| crystal | space group | system | functional | result |
|---|---|---|---|---|
| orthorhombic dicalcium silicide | - | - | r²SCAN | net magnetic moment 0.00 μB/atom |
| BeZnGe₂As₄ | No. 121 | substitutional magnesium impurity at the germanium site (Mg_{Ge}) | the study of a defect (r2SCAN, against HSE06's band edges) | defect's formation energy in mid-gap, under the growth that favours it 1.37 eV |
| Ag₄Cd₃Sn | No. 51 | - | r²SCAN | theoretical band gap 0.00 eV |
| Mg₁₆GeC₇ | No. 225 | - | r2SCANh | formation energy 0.17 eV/atom |
| monoclinic Cu2GeS3 | Cc | (010) surface | r²SCAN | surface energy 0.48 J/m2 |
| ScGaO₃ | No. 12 | - | HSE06 | strongest Raman line above 50 cm⁻¹ in HSE06 437 cm⁻¹; scattering efficiency of the strongest Raman line above 50 cm⁻¹ in HSE06 39.5 10⁻⁹ per cm and steradian; scattering efficiency of all the Raman lines above 50 cm⁻¹, longitudinal ones aside, in HSE06 170.9 10⁻⁹ per cm and steradian; share of the strongest Raman line in the spectrum's area, in HSE06 23 %; highest vibration at Γ, without the longitudinal shift, in HSE06 749 cm⁻¹ |
| Zr3Sn4Sb2 | C2 | - | r²SCAN | density 8.03 g/cm³; energy above competing phases 20 meV/atom; cohesive energy 4.38 eV/atom; states at Fermi level 0.33 per eV per atom |
| CaLaAlO₄ | No. 12 | - | HSE06 | theoretical band gap 4.94 eV |
| Tl₂Mn₃F₈ | No. 12 | - | r2SCAN+U+rVV10 | volume 17.3 Å³/atom |
| Al₄GeC₄ | No. 186 | - | r²SCAN | bulk modulus 173 GPa |
| Li2SrSiTe4 | I-42m | - | HSE06+D3 | net magnetic moment 0.00 μB/atom |
| Sr3Pt2Cu | Pnma | (101) surface | r²SCAN | work function 2.57 eV |